{"compound": "Rh2Si", "space_group": "Pnma", "system": "randomly placed Si atoms on Rh sites, 6.2 per 100 lattice sites, or 9% of the Rh sites", "method": "DFT (PBEsol)", "remark": "the perfect host distorts too", "typical nearest-neighbour Si–Si separation [Å]": 2.70, "typical distance d(Si–Rh) to the closest Rh atom [Å]": 2.37, "typical nearest-neighbour Rh–Rh separation [Å]": 2.74}
{"compound": "Pd2Si", "space_group": "P-62m", "system": "randomly placed Pd atoms on Si sites, 5.8 per 100 lattice sites, or 17% of the Si sites", "method": "DFT (PBEsol)", "remark": "many defects may have changed form on relaxing", "typical nearest-neighbour Si–Si separation [Å]": 3.48, "typical distance d(Si–Pd) to the closest Pd atom [Å]": 2.37, "typical nearest-neighbour Pd–Pd separation [Å]": 2.71}
{"compound": "TiSi", "space_group": "Pnma", "system": "antisite disorder, long-range order parameter 0.90, where 1 is ordered and 0 random", "method": "DFT (PBEsol)", "typical nearest-neighbour Si–Si separation [Å]": 2.39, "typical distance d(Si–Ti) to the closest Ti atom [Å]": 2.54, "typical nearest-neighbour Ti–Ti separation [Å]": 3.10}